First-principles data

With RPBE, we obtain for Ru in place of Al at the Σ = 3 (112) symmetric tilt grain boundary (tilt axis [1-10]) in L1_2 Al3Sc (one solute atom per 1.64 nm²) (remark: not checked against measurements) an impurity segregation energy at the most favourable site with respect to a substitutional lattice site in bulk Al3Sc (negative = exothermic) of -0.14 eV.